tetragonal Bi₄RhZn in P4/mmm, No. 123 by PET-OMat-S (machine-learned potential) => Voigt–Reuss–Hill shear modulus 6.66 GPa, VRH Young's modulus 19.22 GPa, C11 75.48 GPa, C12 58.39 GPa, C13 40.45 GPa, C33 72.73 GPa
Hg3STe2 in Cmc21 by Stillinger-Weber (force field) => Voigt–Reuss–Hill shear modulus 16.02 GPa, VRH Young's modulus 43.30 GPa, Poisson's ratio (Voigt–Reuss–Hill average) 0.351, speed of sound (longitudinal, polycrystalline) 2.943 km/s, polycrystalline transverse sound velocity 1.410 km/s, Debye temperature (elastic) 151.0 K
orthorhombic BaMgO₂ in Pnma, No. 62 by SevenNet-0 (machine-learned potential) => Voigt–Reuss–Hill shear modulus 41.63 GPa, VRH Young's modulus 105.9 GPa, Poisson's ratio (Voigt–Reuss–Hill average) 0.271, speed of sound (longitudinal, polycrystalline) 5.197 km/s, polycrystalline transverse sound velocity 2.911 km/s, Debye temperature (elastic) 380.0 K
orthorhombic MoN₃Y in Ama2, No. 40 by PET-OMat-S (machine-learned potential) => Voigt–Reuss–Hill shear modulus 57.14 GPa, VRH Young's modulus 149.7 GPa, Poisson's ratio (Voigt–Reuss–Hill average) 0.310, speed of sound (longitudinal, polycrystalline) 6.377 km/s, polycrystalline transverse sound velocity 3.347 km/s, Debye temperature (elastic) 454.2 K
orthorhombic AsCa₂CdSb in Cmc2₁, No. 36 by PET-OMAD-S (machine-learned potential) => Voigt–Reuss–Hill shear modulus 24.03 GPa, VRH Young's modulus 60.40 GPa, Poisson's ratio (Voigt–Reuss–Hill average) 0.257, speed of sound (longitudinal, polycrystalline) 3.905 km/s, polycrystalline transverse sound velocity 2.234 km/s, Debye temperature (elastic) 246.8 K
monoclinic Ag₂As₂AuK₃ in C2/m, No. 12 by HSE06 => Voigt–Reuss–Hill shear modulus 10.28 GPa, VRH Young's modulus 26.98 GPa, mixing enthalpy with respect to R3̄m K₃Au₃As₂ and R3̄m K₃Ag₃As₂ -6.740 meV per atom, Poisson's ratio (Voigt–Reuss–Hill average) 0.313, speed of sound (longitudinal, polycrystalline) 2.754 km/s, polycrystalline transverse sound velocity 1.438 km/s
Ba4Se3Te in Pmmm by LDA => Voigt–Reuss–Hill shear modulus 23.52 GPa, VRH Young's modulus 59.68 GPa, Poisson's ratio (Voigt–Reuss–Hill average) 0.269, speed of sound (longitudinal, polycrystalline) 3.753 km/s, polycrystalline transverse sound velocity 2.111 km/s, Debye temperature (elastic) 211.9 K
tetragonal ordered Hf₁.₅Zr₀.₅TiNi in I4mm, No. 107 by PET-OMat-S (machine-learned potential) => Voigt–Reuss–Hill shear modulus 39.88 GPa, VRH Young's modulus 107.5 GPa, maximum zone-centre vibrational frequency of the computational cell 230.8 cm^-1, mixing enthalpy with respect to P4/mmm Hf₂TiNi and P4/mmm Zr₂TiNi -0.738 meV per atom, Poisson's ratio (Voigt–Reuss–Hill average) 0.348, speed of sound (longitudinal, polycrystalline) 4.188 km/s
monoclinic Hg₂MgSeTe₂ in Cm, No. 8 by PET-MAD-S 1.6 (machine-learned potential) => Voigt–Reuss–Hill shear modulus 12.32 GPa, VRH Young's modulus 33.58 GPa, Poisson's ratio (Voigt–Reuss–Hill average) 0.363, speed of sound (longitudinal, polycrystalline) 2.987 km/s, polycrystalline transverse sound velocity 1.386 km/s, Debye temperature (elastic) 145.2 K
tetragonal ordered Mg₁.₅Cd₀.₅Sc₃Ag in I4mm, No. 107 by MACE-MPA-0 (machine-learned potential) => Voigt–Reuss–Hill shear modulus 30.15 GPa, VRH Young's modulus 76.97 GPa, maximum zone-centre vibrational frequency of the computational cell 244.7 cm^-1, mixing enthalpy with respect to P4/mmm Mg₂Sc₃Ag and P4/mmm Cd₂Sc₃Ag -1.801 meV per atom, Poisson's ratio (Voigt–Reuss–Hill average) 0.277, speed of sound (longitudinal, polycrystalline) 4.808 km/s
monoclinic CdMgTe₃Zn in C2, No. 5 by PBEsol => Voigt–Reuss–Hill shear modulus 15.14 GPa, VRH Young's modulus 40.59 GPa, Poisson's ratio (Voigt–Reuss–Hill average) 0.340, speed of sound (longitudinal, polycrystalline) 3.503 km/s, polycrystalline transverse sound velocity 1.724 km/s, Debye temperature (elastic) 182.0 K
tetragonal PdRuSn₂Ta₂ in I4̄2d, No. 122 by HSE06 => Voigt–Reuss–Hill shear modulus 75.30 GPa, VRH Young's modulus 197.8 GPa, C11 263.3 GPa, C12 131.4 GPa, C13 132.6 GPa, C33 267.6 GPa
CrB4 in Immm by PET-OMat-S (machine-learned potential) => Voigt–Reuss–Hill shear modulus 247.3 GPa, VRH Young's modulus 570.6 GPa, Poisson's ratio (Voigt–Reuss–Hill average) 0.154, speed of sound (longitudinal, polycrystalline) 11.91 km/s, polycrystalline transverse sound velocity 7.617 km/s, Debye temperature (elastic) 1277 K
hexagonal BiC₂GeTi₄ in P6̄m2, No. 187 by PET-OMat-S (machine-learned potential) => Voigt–Reuss–Hill shear modulus 72.89 GPa, VRH Young's modulus 183.0 GPa, C11 233.7 GPa, C12 86.78 GPa, C13 70.83 GPa, C33 202.7 GPa
ZrTi2N4 in Cmcm by MACE-MPA-0 (machine-learned potential) => Voigt–Reuss–Hill shear modulus 135.8 GPa, VRH Young's modulus 345.6 GPa, Poisson's ratio (Voigt–Reuss–Hill average) 0.273
Zr4FeGa in P4/mcc by MACE-MPA-0 (machine-learned potential) => Voigt–Reuss–Hill shear modulus 30.71 GPa, VRH Young's modulus 83.14 GPa, C11 143.6 GPa, C12 91.65 GPa, C13 68.09 GPa, C33 120.8 GPa
Ba2SrO3 in Immm by MACE-MPA-0 (machine-learned potential) => Voigt–Reuss–Hill shear modulus 39.37 GPa, VRH Young's modulus 99.25 GPa, Poisson's ratio (Voigt–Reuss–Hill average) 0.261, speed of sound (longitudinal, polycrystalline) 4.672 km/s, polycrystalline transverse sound velocity 2.658 km/s, Debye temperature (elastic) 322.1 K
hexagonal BFe₆Ge₂ in P6̄2m, No. 189 by SevenNet-0 (machine-learned potential) => Voigt–Reuss–Hill shear modulus 54.43 GPa, VRH Young's modulus 147.2 GPa, C11 206.4 GPa, C12 130.1 GPa, C13 139.9 GPa, C33 285.6 GPa
hexagonal InSe₂V in P6̄m2, No. 187 by PET-OMAD-S (machine-learned potential) => Voigt–Reuss–Hill shear modulus 14.33 GPa, VRH Young's modulus 39.58 GPa, C11 104.8 GPa, C12 43.56 GPa, C13 22.20 GPa, C33 112.7 GPa
orthorhombic CoFe₅Pd₃Pt in Pmm2, No. 25 by PET-OMat-S (machine-learned potential) => Voigt–Reuss–Hill shear modulus 47.99 GPa, VRH Young's modulus 126.8 GPa, maximum zone-centre vibrational frequency of the computational cell 234.6 cm^-1, mixing enthalpy with respect to Pmmm Fe₅CoPt₄ and Pmmm Fe₅CoPd₄ -0.072 meV per atom, Poisson's ratio (Voigt–Reuss–Hill average) 0.322, speed of sound (longitudinal, polycrystalline) 4.152 km/s
rhombohedral ordered WS₁.₅Te₀.₅ in R3m, No. 160 by PET-MAD-S 1.6+D3(BJ) (machine-learned potential) => Voigt–Reuss–Hill shear modulus 33.63 GPa, VRH Young's modulus 84.37 GPa, Poisson's ratio (Voigt–Reuss–Hill average) 0.254
tetragonal Ga₂Mg₄N in I4₁/amd, No. 141 by PET-OMAD-S (machine-learned potential) => Voigt–Reuss–Hill shear modulus 46.85 GPa, VRH Young's modulus 112.9 GPa, C11 125.6 GPa, C12 33.55 GPa, C13 38.69 GPa, C33 102.7 GPa
ScCrW4 in Cm by PET-OMat-S (machine-learned potential) => Voigt–Reuss–Hill shear modulus 79.50 GPa, VRH Young's modulus 212.2 GPa, maximum zone-centre vibrational frequency of the computational cell 289.7 cm^-1, mixing enthalpy with respect to C2/m ScCr₅ and C2/m ScW₅ 4.332 meV per atom, Poisson's ratio (Voigt–Reuss–Hill average) 0.335, speed of sound (longitudinal, polycrystalline) 4.720 km/s
orthorhombic Pb₃Ru₂Sn in Fmm2, No. 42 by SevenNet-l3i5 (machine-learned potential) => Voigt–Reuss–Hill shear modulus 18.71 GPa, VRH Young's modulus 52.44 GPa, maximum zone-centre vibrational frequency of the computational cell 178.5 cm^-1, mixing enthalpy with respect to I4/mcm RuSn₂ and I4/mcm RuPb₂ -7.883 meV per atom, Poisson's ratio (Voigt–Reuss–Hill average) 0.401, speed of sound (longitudinal, polycrystalline) 3.103 km/s
CeHg3 in P63/mmc by MACE-MPA-0 (machine-learned potential) => Voigt–Reuss–Hill shear modulus 15.61 GPa, VRH Young's modulus 41.83 GPa, C11 62.48 GPa, C12 32.06 GPa, C13 31.23 GPa, C33 81.05 GPa
Au2Ag7 in P-31m by MACE-MPA-0 (machine-learned potential) => Voigt–Reuss–Hill shear modulus 26.26 GPa, VRH Young's modulus 71.82 GPa, C11 135.2 GPa, C12 73.32 GPa, C13 63.52 GPa, C33 143.6 GPa
tetragonal CoCu in P4/nmm, No. 129 by MEAM (force field) => Voigt–Reuss–Hill shear modulus 60.21 GPa, VRH Young's modulus 159.6 GPa, C11 200.5 GPa, C12 116.2 GPa, C13 129.2 GPa, C33 223.3 GPa
orthorhombic BiCPbSc₄ in Cmcm, No. 63 by PET-OMat-S (machine-learned potential) => Voigt–Reuss–Hill shear modulus 39.45 GPa, VRH Young's modulus 99.83 GPa, maximum zone-centre vibrational frequency of the computational cell 541.1 cm^-1, mixing enthalpy with respect to I4/mmm Sc₄CPb₂ and I4/mmm Sc₄CBi₂ -8.205 meV per atom, Poisson's ratio (Voigt–Reuss–Hill average) 0.265, speed of sound (longitudinal, polycrystalline) 4.346 km/s
SrCoGe2O6 in C2/c by PBEsol => Voigt–Reuss–Hill shear modulus 42.93 GPa, VRH Young's modulus 113.7 GPa, largest local magnetic moment (spin contribution) 2.551 Bohr magnetons, Poisson's ratio (Voigt–Reuss–Hill average) 0.324, speed of sound (longitudinal, polycrystalline) 5.628 km/s, polycrystalline transverse sound velocity 2.872 km/s
cubic Ni₃Rh in Pm3̄m, No. 221 by PET-OMat-S (machine-learned potential) => Voigt–Reuss–Hill shear modulus 90.80 GPa, VRH Young's modulus 236.3 GPa, C11 267.7 GPa, C12 162.9 GPa, C44 131.2 GPa, Poisson's ratio (Voigt–Reuss–Hill average) 0.301
monoclinic Cl₂HgO₂Sn₂ in C2/m, No. 12 by MACE-MPA-0 (machine-learned potential) => Voigt–Reuss–Hill shear modulus 8.09 GPa, VRH Young's modulus 21.18 GPa, maximum zone-centre vibrational frequency of the computational cell 455.9 cm^-1, Poisson's ratio (Voigt–Reuss–Hill average) 0.310, speed of sound (longitudinal, polycrystalline) 2.308 km/s, polycrystalline transverse sound velocity 1.211 km/s
orthorhombic AlGaS₄Sr in I222, No. 23 by PET-OMat-S (machine-learned potential) => Voigt–Reuss–Hill shear modulus 20.88 GPa, VRH Young's modulus 52.42 GPa, maximum zone-centre vibrational frequency of the computational cell 456.1 cm^-1, mixing enthalpy with respect to I422 SrAl₂S₄ and I422 SrGa₂S₄ 0.553 meV per atom, Poisson's ratio (Voigt–Reuss–Hill average) 0.255, speed of sound (longitudinal, polycrystalline) 4.548 km/s